Simulation summary

formula  space group  functional  result
SrCaPdAu  Amm2  r2SCAN  reflectance (450 nm) 49 %; reflectance (550 nm) 54 %; reflectance (633 nm) 59 %; reflectance (650 nm) 58 %
tetragonal NbMn$_2$Pd$_9$  P4/mmm  r2SCAN  nearest neighbours (Mn–Pd) 2.73 Å; nearest neighbours (Nb–Pd) 2.75 Å; nearest neighbours (Pd–Pd) 2.75 Å
monoclinic Mg$_3$ZnGa  C2/m  r2SCAN  nearest neighbours (Zn–Zn) 2.46 Å; nearest neighbours (Ga–Ga) 2.56 Å; nearest neighbours (Mg–Zn) 2.71 Å; nearest neighbours (Mg–Ga) 2.72 Å
monoclinic Y$_2$Rh$_2$Zn  C2/c  r2SCAN  interband ε2 (3 eV) 16; interband ε2 (5 eV) 6.2
Na2MgGeS4  I-4  r2SCAN  energy above hull 19 meV/atom; cohesive energy 3.60 eV/atom; density 2.37 g/cm³
C19H16N2O2  P-1  r2SCAN+rVV10 shifted to the HSE06 gap  onset of direct absorption at 1 per μm 3.52 eV; calculated onset above band gap 0.04 eV; onset of direct absorption at 10 per μm 3.73 eV; direct absorption at 589 nm 0.00 per μm; efficiency of an ideal solar cell 0.5 μm thick by direct absorption 1.2 %
La7In3  Immm  r2SCAN  elastic constant (C44) 17.6 GPa; elastic constant (C55) 15.8 GPa; elastic constant (C66) 21.3 GPa
orthorhombic Sr$_4$Ca$_3$  Immm  r2SCAN  resistivity times mean free path along worst axis 82.1 ×10⁻¹⁶ Ω m²
PtSbAs  P213  r2SCAN  distance to the next valence band 0.62 eV
orthorhombic Rb$_2$NiPt$_2$Se$_4$  Fmmm  r2SCAN+rVV10  mean Bader basin volume (Rb) 27.9 Å³; mean Bader basin volume (Ni) 14.2 Å³; mean Bader basin volume (Pt) 23.2 Å³; mean Bader basin volume (Se) 29.6 Å³
orthorhombic HfNb$_5$  Cmmm  r2SCAN  plasma frequency 6.21 eV; rms Fermi velocity 4.55 ×10⁵ m/s; resistivity times mean free path 6.32 ×10⁻¹⁶ Ω m²; lowest plasma frequency 5.72 eV; highest plasma frequency 7.00 eV; resistivity times mean free path along best axis 4.92 ×10⁻¹⁶ Ω m²
tetragonal MgZn$_4$Al$_2$  I4/mmm  r2SCAN  interband ε2 (0.5 eV) 114; interband ε2 (0.75 eV) 116; interband ε2 (1 eV) 78; interband ε2 (1.25 eV) 58; interband ε2 (1.5 eV) 43; interband ε2 (2 eV) 31